## cubic Laves phase TiCr₂, -2.4% strain applied along the [111] axis
PBEsol+DMFT results
largest screened d-shell local moment in the paramagnetic phase: 0.141 Bohr magnetons
maximum instantaneous local moment of a d shell: 1.984 Bohr magnetons
quasiparticle mass enhancement factor m*/mb: 1.220

## SrPd2CdAl [I-4m2], on the lattice of SrPd2GaAl
DFT-HSE06 results
calculated bandgap: 0.00 eV